We ran r2SCAN+rVV10 on rubidium thallium telluride (Rb2Tl2Te3) (space group C2/m, no. 12) and found that its electron occupation of the 4p subshell per rubidium atom is 6.0, its EF-referenced center of mass of the occupied Rb 4p partial DOS is -11.61 eV, its electron occupation of the 6s subshell per thallium atom is 1.6, its EF-referenced center of mass of the occupied Tl 6s partial DOS is -5.57 eV, its electron occupation of the 6p subshell per thallium atom is 1.4 and its electron occupation of the 5s subshell per tellurium atom is 1.8.

We ran DFT (r2SCAN) on Bi3LaO4Cl4 (space group Amm2, no. 38) and found that its electron occupation of the 5d subshell per lanthanum atom is 1.2, its mean energy of the filled lanthanum 5d states measured from the valence band edge is -2.35 eV, its electron occupation of the 4f subshell per lanthanum atom is 0.2, its mean energy of the filled lanthanum 4f states measured from the valence band edge is -1.51 eV, its electron occupation of the 6s subshell per bismuth atom is 1.8 and its mean energy of the filled bismuth 6s states measured from the valence band edge is -8.01 eV.

We ran r2SCAN+rVV10 on barium tin antimonide (Ba2Sn3Sb6) (space group Pnma, no. 62) and found that its electron occupation of the 5s subshell per antimony atom is 1.7, its mean energy of the filled antimony 5s states measured from the valence band edge is -9.25 eV, its electron occupation of the 5p subshell per antimony atom is 3.6 and its mean energy of the filled antimony 5p states measured from the valence band edge is -2.69 eV.

When the Sc-Pd-Pt compound Sc4Pd5Pt (space group C2/m, no. 12) is calculated with DFT (r2SCAN), the electron occupation of the 3d subshell per scandium atom is 1.7, the EF-referenced center of mass of the occupied Sc 3d partial DOS is -2.82 eV, the electron occupation of the 4d subshell per palladium atom is 9.3, the EF-referenced center of mass of the occupied Pd 4d partial DOS is -3.56 eV, the electron occupation of the 5d subshell per platinum atom is 9.0 and the EF-referenced center of mass of the occupied Pt 5d partial DOS is -3.81 eV.

We ran DFT (r2SCAN) on La2Mg4CuAu (space group Amm2) and found that its electron occupation of the 5d subshell per lanthanum atom is 2.8, its EF-referenced center of mass of the occupied La 5d partial DOS is -1.70 eV, its electron occupation of the 4f subshell per lanthanum atom is 0.2, its EF-referenced center of mass of the occupied La 4f partial DOS is -1.34 eV, its electron occupation of the 3d subshell per copper atom is 9.8 and its EF-referenced center of mass of the occupied Cu 3d partial DOS is -3.23 eV.

We ran DFT (r2SCAN) on La2Cu4Zn3Al (space group P-4m2) and found that its electron occupation of the 5d subshell per lanthanum atom is 2.6, its EF-referenced center of mass of the occupied La 5d partial DOS is -2.23 eV, its electron occupation of the 4f subshell per lanthanum atom is 0.2, its EF-referenced center of mass of the occupied La 4f partial DOS is -1.71 eV, its electron occupation of the 3d subshell per copper atom is 9.7 and its EF-referenced center of mass of the occupied Cu 3d partial DOS is -3.23 eV.

When the Hf-Zr-Zn compound HfZrZn (space group I4mm, no. 107) is calculated with DFT (r2SCAN), the electron occupation of the 5d subshell per hafnium atom is 3.2, the EF-referenced center of mass of the occupied Hf 5d partial DOS is -1.75 eV, the electron occupation of the 4d subshell per zirconium atom is 3.2, the EF-referenced center of mass of the occupied Zr 4d partial DOS is -1.63 eV, the electron occupation of the 3d subshell per zinc atom is 9.9 and the EF-referenced center of mass of the occupied Zn 3d partial DOS is -7.37 eV.

We ran DFT (r2SCAN) on K3PdRh3O8 (space group R-3m) and found that its electron occupation of the 2p subshell per oxygen atom is 4.9 and its mean energy of the filled oxygen 2p states measured from the valence band edge is -4.25 eV.

We ran DFT (r2SCAN) on the Sc-Pt-Ga compound Sc5PtGa4 (space group P4/mmm, no. 123) and found that its electron occupation of the 3d subshell per scandium atom is 1.9, its EF-referenced center of mass of the occupied Sc 3d partial DOS is -2.25 eV, its electron occupation of the 5d subshell per platinum atom is 9.0, its EF-referenced center of mass of the occupied Pt 5d partial DOS is -3.92 eV, its electron occupation of the 4s subshell per gallium atom is 1.2 and its EF-referenced center of mass of the occupied Ga 4s partial DOS is -6.80 eV.

We ran DFT (r2SCAN) on Cu8Ga2Si (space group C2/m) and found that its electron occupation of the 3p subshell per silicon atom is 3.4 and its EF-referenced center of mass of the occupied Si 3p partial DOS is -4.50 eV.

When manganese molybdenum oxide (MnMo2O8) (space group P-1, no. 2) is calculated with r2SCAN+U+rVV10, the electron occupation of the 3d subshell per manganese atom is 4.7, the mean energy of the filled manganese 3d states measured from the valence band edge is -3.81 eV, the electron occupation of the 4d subshell per molybdenum atom is 3.3, the mean energy of the filled molybdenum 4d states measured from the valence band edge is -3.85 eV, the electron occupation of the 2p subshell per oxygen atom is 4.7 and the mean energy of the filled oxygen 2p states measured from the valence band edge is -2.42 eV.

We ran DFT (r2SCAN) on magnesium zirconium sulfide (MgZr4S8) (space group C2/m, no. 12) and found that its electron occupation of the 4d subshell per zirconium atom is 2.7, its electron occupation of the 3p subshell per sulfur atom is 4.7 and its EF-referenced center of mass of the occupied S 3p partial DOS is -4.02 eV.

When MgZr3Tc2 (space group P4/mmm) is calculated with DFT (r2SCAN), the electron occupation of the 4d subshell per zirconium atom is 3.1, the EF-referenced center of mass of the occupied Zr 4d partial DOS is -1.93 eV, the electron occupation of the 4d subshell per technetium atom is 6.3 and the EF-referenced center of mass of the occupied Tc 4d partial DOS is -1.88 eV.

When C12H12O6P2Pb (space group C2/c) is calculated with r2SCAN+rVV10, the electron occupation of the 6s subshell per lead atom is 1.9, the mean energy of the filled lead 6s states measured from the valence band edge is -4.37 eV, the electron occupation of the 6p subshell per lead atom is 0.8, the mean energy of the filled lead 6p states measured from the valence band edge is -3.37 eV, the electron occupation of the 1s subshell per hydrogen atom is 0.6 and the mean energy of the filled hydrogen 1s states measured from the valence band edge is -5.21 eV.

We ran DFT (r2SCAN) on Li8PtO6 (space group R-3) and found that its electron occupation of the 5d subshell per platinum atom is 7.7, its mean energy of the filled platinum 5d states measured from the valence band edge is -3.60 eV, its electron occupation of the 2p subshell per oxygen atom is 5.3 and its mean energy of the filled oxygen 2p states measured from the valence band edge is -2.75 eV.

When thallium bismuth chloride (TlBi2Cl7) (space group P-1, no. 2) is calculated with r2SCAN+rVV10, the electron occupation of the 6s subshell per thallium atom is 2.0, the mean energy of the filled thallium 6s states measured from the valence band edge is -2.53 eV, the electron occupation of the 6p subshell per thallium atom is 0.7, the electron occupation of the 6s subshell per bismuth atom is 2.0, the mean energy of the filled bismuth 6s states measured from the valence band edge is -8.91 eV and the electron occupation of the 6p subshell per bismuth atom is 1.8.

We ran DFT (r2SCAN) on CdCe2O2Se2 (space group P42/nmc, no. 137) and found that its electron occupation of the 5d subshell per cerium atom is 1.3, its mean energy of the filled cerium 5d states measured from the valence band edge is -5.16 eV, its electron occupation of the 4f subshell per cerium atom is 1.2, its mean energy of the filled cerium 4f states measured from the valence band edge is -0.67 eV, its electron occupation of the 4d subshell per cadmium atom is 10 and its mean energy of the filled cadmium 4d states measured from the valence band edge is -9.98 eV.

We ran r2SCAN+U on AgCu3F6 (space group C2/m) and found that its electron occupation of the 4d subshell per silver atom is 9.9, its mean energy of the filled silver 4d states measured from the valence band edge is -2.33 eV, its electron occupation of the 3d subshell per copper atom is 9.4, its mean energy of the filled copper 3d states measured from the valence band edge is -3.56 eV, its electron occupation of the 2p subshell per fluorine atom is 5.7 and its mean energy of the filled fluorine 2p states measured from the valence band edge is -5.51 eV.

When BaRuAs2O8 (space group P-3, no. 147) is calculated with DFT (r2SCAN), the electron occupation of the 5p subshell per barium atom is 6.0, the mean energy of the filled barium 5p states measured from the valence band edge is -11.86 eV, the electron occupation of the 4d subshell per ruthenium atom is 5.8, the mean energy of the filled ruthenium 4d states measured from the valence band edge is -3.71 eV, the electron occupation of the 4s subshell per arsenic atom is 0.5 and the mean energy of the filled arsenic 4s states measured from the valence band edge is -9.99 eV.

We ran DFT (r2SCAN) on nickel iridium germanide (NiIrGe) (space group Pnma, no. 62) and found that its electron occupation of the 4p subshell per germanium atom is 2.9 and its EF-referenced center of mass of the occupied Ge 4p partial DOS is -5.19 eV.

When CoMn2P3O12 (space group P-1, no. 2) is calculated with r2SCAN+U, the electron occupation of the 3d subshell per cobalt atom is 7.1, the mean energy of the filled cobalt 3d states measured from the valence band edge is -3.17 eV, the electron occupation of the 3d subshell per manganese atom is 4.8, the mean energy of the filled manganese 3d states measured from the valence band edge is -4.47 eV, the electron occupation of the 3p subshell per phosphorus atom is 1.0 and the mean energy of the filled phosphorus 3p states measured from the valence band edge is -6.06 eV.

We ran DFT (r2SCAN) on La2MgNbO6 (space group P21/c) and found that its electron occupation of the 2p subshell per oxygen atom is 4.9 and its mean energy of the filled oxygen 2p states measured from the valence band edge is -5.31 eV.

We ran DFT (r2SCAN) on the La-Pt-In compound La2Pt3In5 (space group Cmc21, no. 36) and found that its electron occupation of the 5d subshell per lanthanum atom is 2.2, its EF-referenced center of mass of the occupied La 5d partial DOS is -2.65 eV, its electron occupation of the 4f subshell per lanthanum atom is 0.2, its EF-referenced center of mass of the occupied La 4f partial DOS is -1.84 eV, its electron occupation of the 5d subshell per platinum atom is 9.0 and its EF-referenced center of mass of the occupied Pt 5d partial DOS is -3.29 eV.

When the Sc-Au-In compound Sc2Au3In5 (space group Cmc21, no. 36) is calculated with DFT (r2SCAN), the electron occupation of the 5p subshell per indium atom is 2.3 and the EF-referenced center of mass of the occupied In 5p partial DOS is -3.40 eV.